CrScC₂ (space group No. 129) / DFT-r2SCAN / bulk modulus 208 GPa